We ran r2SCAN+rVV10//rev-vdW-DF2 on the reaction MoOCl4* + SiCl3* → MoOCl3* + SiCl4* on Si-terminated tetragonal MoSi2(112) (remark: this method puts whole depositions too far uphill; the surface itself rearranges) and found that its surface reaction energy ΔE, each adsorbate in its own cell is 0.05 eV.
We ran RPBE//rev-vdW-DF2 on the reaction cyclo[C(C(C)(CH))CCC(CH3)(O)CHCH]* → cyclo[C(C(C)2)CCC(CH3)(O)CHCH]* + H* on Ru(10-11) (remark: not checked against measurements) and found that its surface reaction energy ΔE, each adsorbate in its own cell is 0.22 eV.
When the reaction Si-N + NH3 → Si-NH2 + H-N of one molecule with one Si-N bond in SiN:H (amorphous, H content 20 at.%, model Si44N62H26) (for one representative 1.72 Å Si–N bond, attacked Si coordinated by 4 N, leaving N by 3 Si, at 123° and 147° to the breaking bond) is calculated with PBE0-D3(BJ) on r2SCAN+rVV10 geometries (remark: the same calculation in r2SCAN+rVV10 missed its lab check on reaction energies; the glass is a bond-switching model; other bonds change too; the attacked bond doesn't fully break), the Δ_rE relative to the infinitely separated molecule and glass, negative if exoergic is 2.70 eV.
We ran r2SCAN+rVV10//rev-vdW-DF2 on the dissociation of adsorbed AlH(Me-amd) into adsorbed AlH and adsorbed Me-amd on Ir(111) (Me-amd: N,N'-dimethylacetamidinate) (remark: this method puts whole depositions too far uphill; a bond is so stretched that an adsorbate may be little more than its pieces) and found that its surface reaction energy ΔE, each adsorbate in its own cell is 0.53 eV.
When the reaction O-H* + Ru(tmm)(CO)3 → O-Ru(CO)3(tmm·H)* (Ru(tmm)(CO)3 = tricarbonyl(trimethylenemethane)ruthenium) on amorphous WO3 with 4.1 OH per nm² (a model of tungsten's native oxide) (1.46 nm² cell) is calculated with rev-vdW-DF2//r2SCAN+rVV10 (remark: not checked against measurements; one patch of a glass that a learned potential made), the ΔE_rxn (separated reactants → adsorbed products) is -0.87 eV.
We ran r2SCAN+rVV10 on the reaction SiMe2(nBu)(NMe2) → SiMe2(nBu)* + NMe2* (SiMe2(nBu)(NMe2) = butyl(dimethylamino)dimethylsilane) on a-Al2O3 with a surface OH coverage of 7.2 per nm² (slab cell with a surface area of 2.22 nm²) (remark: not checked against measurements; one patch of a glass that a learned potential made; the slab has a lower form) and found that its ΔE_rxn (separated reactants → adsorbed products) is 0.01 eV.
When the reaction Si-N + NH3 → Si-NH2 + H-N of one molecule with one Si-N bond in amorphous SiCN:H dielectric whose H atomic fraction is 39% (represented by Si36N22C28H54) (at one 1.77 Å bond chosen for its low-energy transition state, attacked Si coordinated by 2 N and 2 C, leaving N by 1 H and 2 Si at 116° and 118° to that bond) is calculated with PBE0-D3(BJ) on r2SCAN+rVV10 geometries (remark: the same calculation in r2SCAN+rVV10 missed its lab check on reaction energies; the glass is a bond-switching model), the Δ_rE relative to the infinitely separated molecule and glass, negative if exoergic is -0.34 eV.
We ran rev-vdW-DF2 on H abstraction from adsorbed AlH3(N(CH3)3), giving AlH2(N(CH3)3)* + H*, on Rh(111) (remark: this method puts whole depositions too far uphill) and found that its surface reaction energy ΔE, each adsorbate in its own cell is -0.10 eV.